polar o-HfO₂ (011) (bulk Pmn2_1, free-standing slab, 5 cation layers), indexed on a 3.4 × 5.1 × 3.8 Å cell, 1×2 cell, with 1 × (O²⁻ added on the positive face and O²⁻ taken off on the negative face) per 87 Å² cell by one-shot HSE06 on r2SCAN+rVV10 orbitals and geometries (remark: not checked against measurements; includes the effect of the field from its faces' net charge; it may have no barrier to the lower form; only metastable) → slab energy in excess of the bulk crystal divided by the total area of both surfaces 1.187 J m-2, ΔE_tot w.r.t. the bulk P21/c phase 458.1 meV per cation
unsupported (111) nanosheet comprising 5 cationic layers of orthorhombic Pca21-ZrO₂, polar axis c, with 5 H2O taken up on each face per 46 Å² cell by LDA on r2SCAN+rVV10 geometries (remark: not checked against measurements; includes the effect of the field from its faces' net charge) → surface excess energy per unit area relative to the parent crystal and gaseous H₂O at 0 K, averaged over both sides -0.990 J m-2, relative energy ΔE taking the bulk m-phase (P21/c) and isolated H₂O at 0 K as zero -242.7 meV per cation
unsupported (101) nanosheet comprising 16 cationic layers of orthorhombic Pca21-Hf₀.₅Zr₀.₅O₂, polar axis c, Hf and Zr in alternate planes, bare by r2SCAN on r2SCAN+rVV10 geometries (remark: not checked against measurements; unsure, as the film's gap is nearly or fully closed in r2SCAN+rVV10; includes the effect of the field from its faces' net charge; it may have no barrier to the lower form; only metastable) → slab energy in excess of the bulk crystal divided by the total area of both surfaces 2.167 J m-2, ΔE_tot w.r.t. the bulk P21/c phase 365.7 meV per cation